Simulation summary

monoclinic hafnium oxide, Ti–H defect pair (Ti_Hf–Hᵢ), N↑ − N↓ equivalent to 0 μB at q = -1 and 1 μB at q = -2, higher-lying local minimum at q = -1 by DFT-r2SCAN (remark: one charge is never the lowest (negative U); the pair isn't bound at some charges; such values missed their lab check) -> E(q = -1, Req of q = -2) − E(q = -1, Req of q = -1) 0.92 eV, Huang–Rhys factor S for relaxation in charge state -1 from the geometry of charge state -2 17, accepting-mode phonon energy ħΩ for charge state -1, along the -1/-2 configuration coordinate 47 meV, E(q = -2, Req of q = -1) − E(q = -2, Req of q = -2) 0.94 eV, Huang–Rhys factor S for relaxation in charge state -2 from the geometry of charge state -1 18, accepting-mode phonon energy ħΩ for charge state -2, along the -1/-2 configuration coordinate 46 meV
Ta4N3 (space group I4/mmm), Sn on Ta's site, vacancy-ordered rock-salt structure, the lowest of the inequivalent sites by optB86b-vdW on r2SCAN geometries (remark: not checked against measurements) -> Sn impurity formation energy, referenced to bulk Sn and bulk Ta 4.38 eV
GaN(0001), with three Cl for every four top Ga atoms, one impact of a neutral 25 eV Xe atom, incident along the normal, on a line that passes 1.42 Å from Cl 1.8 Å above the top and 0.16 Å from Ga 0.1 Å below the top, slab at 0 K by RPBE on r2SCAN geometries (remark: not checked against measurements; one trajectory, not a mean; too near zero to tell its sign) -> net energy change of the relaxed slab plus any departed species at rest, relative to the pristine slab and the free projectile -0.02 eV
bare Pt(111), reacted SiH2I2 (split into SiH (on Pt), H (on Pt) and 2 × I (on Pt)), coverage 0.94 per nm² by r2SCAN on r2SCAN+rVV10 geometries (remark: other products may be lower) -> adsorbate-modified work function 4.70 eV
CaF2 (space group Fm-3m), Y on Ca's site next to a vacancy of F, charge 0 by DFT-r2SCAN -> ⟨q_Bader⟩ over 3 F atoms at 2.3 Å from the defect centre -0.86 e, ⟨q_Bader⟩ over 3 Ca atoms at 2.9 Å from the defect centre 1.59 e, ⟨q_Bader⟩ over 3 F atoms at 2.9 Å from the defect centre -0.85 e, ⟨q_Bader⟩ over 3 F atoms at 3.5 Å from the defect centre -0.87 e, Q_F (Bader, single atom at r = 3.6 Å from the defect centre) -0.85 e, ⟨q_Bader⟩ over 2 F atoms at 4.0 Å from the defect centre -0.85 e
aqueous Ga-N scission with the HF/H₃O⁺ pair as the etchant (Ga(OH)F(H₂O)-NHGa(OH)₂(H₂O) cluster for GaN), reactants plus 3 explicit H2O, preformed etchant complex conc. 1 M, incoming group attaches to the metal first by PBE0-D3(BJ)/SMD//B3LYP-D4 (remark: this method missed its lab check; the metal has fewer neighbors than in many solids, so may react far more easily than its film; the metal may hold too few waters; ωB97M-V's barriers on metals are below measured ones; forms with a further bridge, which can be much lower, were left out) -> Gibbs free energy of activation ΔG‡ at 25 °C for the greatest climb from the reactants or any previously reached minimum 82.5 kJ/mol, base-10 logarithm of the per-bond Eyring rate in s⁻¹ at 25 °C and a pre-associated etchant concentration of 1 mol L⁻¹ -1.7
homogeneous gas reaction in which ZrF₄ and SiH₂I₂ swap ligands to yield ZrF₃I and SiH₂FI by ωB97X-D3(BJ) -> d(Zr-F) for the reacting bond of reactant 1 1.90 Å, Zr–F Mayer bond order in the first reactant (reacting bond) 0.92, Zr partial charge in the first reactant (Hirshfeld scheme) 1.06 e, r(Si-I) for the reacting bond of reactant 2 2.41 Å, MBO of the reacting Si–I bond in reactant 2 1.18, Hirshfeld charge at the Si center of the second reactant 0.24 e
amorphous InGaZnO_x (In/Ga/Zn molar ratio 5/1/3), O atom (bonded to 1 Ga and 3 Zn; 2.88 Å from the defect) at an O vacancy holding one H (charge +1; as H on metal; the missing O was bonded to 1 In, 1 Ga and 1 Zn; nearest metals Ga at 1.7 Å, Zn at 1.8 Å, In at 2.3 Å, Zn at 3.4 Å and In at 3.5 Å) by DFT-r2SCAN (remark: such values missed their lab check; a learned potential made the glass) -> ¹⁷O C_Q -3.47 MHz, quadrupole asymmetry parameter η 0.73
gaseous SeOF4, name: tetrafluorooxoselenium by G0W0@ωB97X-D3(BJ)//ωB97X-D3(BJ) (remark: not checked against measurements) -> binding energy of occupied level 9, counted from the highest, with levels of like energy grouped 20.8 eV, binding energy of occupied level 10, counted from the highest, with levels of like energy grouped 25.1 eV, binding energy of occupied level 11, counted from the highest, with levels of like energy grouped 32.9 eV, binding energy of occupied level 12, counted from the highest, with levels of like energy grouped 38.3 eV, binding energy of occupied level 13, counted from the highest, with levels of like energy grouped 39.5 eV
missing oxygen atom in amorphous In-Ga-Zn oxide with In, Ga and Zn in the atomic ratio 2:1:1, sample #4, 171 atoms by HISS (remark: a learned potential made the glass; not checked against measurements; corrected for the glass's own relaxation) -> EC − ε(+2/0) with each charge state at its lowest-energy site -0.06 eV
zincite (zinc oxide), N–N defect pair (N_O–N_O), charge -1, Cs symmetry, local vibrational mode: the 3rd highest of 3 by PBEsol at r2SCAN's lattice (remark: its lab check passed, but had no case like this; may lie within the host's longitudinal optical band) -> harmonic frequency 589 cm⁻¹
Si_Al point defect close to the interface of amorphous Al₂O₃ on amorphous SiO₂, d = 1.0 Å from interface 2 into a-Al₂O₃, local coordination 4 × O by HISS (remark: one site in one model; the same calculation in HSE06 missed its lab check) -> defect effective U parameter centered on charge state 0 -0.74 eV
rutile SnO2 (space group P42/mnm), F on O's site next to N on O's site, charge +1, spin 1/2, about C2v symmetry, nucleus: F with 3 Sn at 2.16 to 2.24 Å, part of the defect, 2.66 Å from the atom with the most spin by DFT-HSE06 (remark: in a test radical the isotropic part was over 25% off the all-electron value) -> ¹⁹F principal hyperfine coupling constant (smallest in magnitude) -26.8 MHz, principal value of A(¹⁹F) with the second-largest magnitude -33.9 MHz, largest-magnitude principal value of the ¹⁹F hyperfine tensor -37.4 MHz, AFC^core(¹⁹F) 2.46 MHz
NH₂ adsorbed on the clean adatom–rest-atom reconstructed Ge(111)-(2×2) surface, coverage 0.60 per nm², reacted: its N on 2 Ge, inserted into a surface bond, and in the surface 1 Ge-Ge bond opened by r2SCAN+rVV10 (remark: this method missed its lab check; other products may be lower) -> E_ads for reactive adsorption from the gas phase (negative if exothermic) -2.95 eV
reaction Rh(Me-amd)(CO)2* → Rh(Me-amd)(CO)* + CO* on Rh(111) precovered with 10.2 H per nm², 1.57 nm² cell, Me-amd: N,N'-dimethylacetamidinate by rev-vdW-DF2 -> dTS(Rh-O), breaking bond 2.29 Å, ν_imag of the transition state (magnitude, slab frozen) 111 cm⁻¹, q_Bader(ads) at the TS -0.23 e, zero-point energy correction to the forward activation energy -0.02 eV
single adatom of Pd at a step of type A (square microfacet) on Co(0001) by RPBE -> first-neighbor distance to Co at the foot of the step 2.58 Å, Bader partial charge at the base of the step -0.31 e, absolute Hirshfeld spin moment at the foot of the step 0.34 μ_B
ZB gallium arsenide, O–Te defect pair (O_As–Te_As), charge +1, spin 1/2, about C1 symmetry, nucleus: Te with 4 Ga at 2.67 to 2.74 Å, part of the defect, 4.58 Å from the atom with the most spin by r2SCAN on HSE06 geometries (remark: this charge is never the stable one; the isotropic part lacks core polarization; in a test radical the isotropic part was over 25% off the all-electron value) -> isotropic ¹²⁵Te hyperfine coupling a -1.04 MHz, anisotropic ¹²⁵Te hyperfine constant b (A∥ = a + 2b) -8.93 MHz
amorphous In-Ga mixed oxide with a molar In-to-Ga ratio of 1:1, In atom (neighbours O at 1.99, 2.05 and 2.19 Å; H at 1.76 Å; nearest metal In at 3.21 Å; 1.76 Å from the defect) at an O vacancy holding one H (charge +1; as H on metal; the missing O was bonded to 3 In and 1 Ga; nearest metals In at 2.5 Å, In at 2.5 Å, In at 2.7 Å, Ga at 2.7 Å and In at 3.0 Å) by LAK ΔSCF on r2SCAN geometries (remark: not checked against measurements; a learned potential made the glass; includes a lasting rearrangement of the glass; without the cell's charged background, about 0.2 eV higher per unit of positive charge) -> In 3d BE shift vs. mean In BE of the defect-free film 0.34 eV
gaseous GaCl3(NH3), name: amminetrichlorogallium by G0W0@ωB97X-D3(BJ)//ωB97X-D3(BJ) (remark: not checked against measurements) -> binding energy of occupied level 2, counted from the highest, with levels of like energy grouped 11.6 eV, binding energy of occupied level 3, counted from the highest, with levels of like energy grouped 11.7 eV, binding energy of occupied level 4, counted from the highest, with levels of like energy grouped 13.0 eV, binding energy of occupied level 5, counted from the highest, with levels of like energy grouped 13.9 eV, binding energy of occupied level 6, counted from the highest, with levels of like energy grouped 16.6 eV, binding energy of occupied level 7, counted from the highest, with levels of like energy grouped 19.4 eV
HCl-mediated Al–As bond scission in the AlAs model cluster Al(OH)₂(H₂O)-AsH₂ in water, 3 additional explicit water molecules, 1 M pre-associated etchant, alternative to the lowest pathway found, incoming group binds to the metal first by ωB97M-V/C-PCM//B3LYP-D4 (remark: this method missed its lab check; the metal has fewer neighbors than in many solids, so may react far more easily than its film; the metal may hold too few waters; ωB97M-V's barriers on metals are below measured ones) -> Gibbs free energy of activation ΔG‡ at 25 °C for the greatest climb from the reactants or any previously reached minimum 56.1 kJ/mol
cubic ordered In₀.₂₅Al₀.₇₅As (space group P-43m), interstitial W, ordered alloy by DFT-HSE06 -> nearest-neighbour W–Al distance, charge state +3 2.71 Å, nearest-neighbour W–Al distance, charge state +2 2.59 Å, nearest-neighbour W–Al distance, charge state +1 2.58 Å, nearest-neighbour W–Al distance, charge state 0 2.56 Å
amorphous InGaZnO_x (In/Ga/Zn molar ratio 3/2/1), 36 In atoms, sample 6, generated by quenching, no defect introduced by DFT-r2SCAN (remark: not checked against measurements; a learned potential made the glass) -> initial-state In 1s XPS shift (std. dev. over atoms) 0.25 eV, min. In 1s ΔEB (initial state, vs. mean) -0.62 eV, largest upward shift of the In 1s core-level binding energy from its site-averaged value (initial-state model) 0.59 eV
interstitial hydrogen near the interface between Si₂N₂O and Si(001), interface 1, 5.6 Å deep in Si, 2 bonded Si neighbours when charged +1, 1 when charged -1 by DFT-HSE06 (remark: one site in one model; shallow levels aren't counted; its depth differs with its charge) -> equilibrium trap charge state with EF at Ev of Si 1 e, charge state of lowest formation energy at the Si conduction band minimum -1 e
polar Pca2_1 Hf₀.₅Zr₀.₅O₂(111) slab between the (0001) faces of two ruthenium electrodes shorted together, 6 cation monolayers, chemically ordered alloy, epitaxially strained hcp Ru, ideal abrupt monodomain, nonpolar reference cubic fluorite, W substituted for the electrode metal in the plane next to the film at the top interface, P pointing into the top interface by TASK on r2SCAN+rVV10 geometries (remark: not checked against measurements; the film became distorted at an interface) -> shift of the top interface's electron barrier from the unmodified interface's -0.88 eV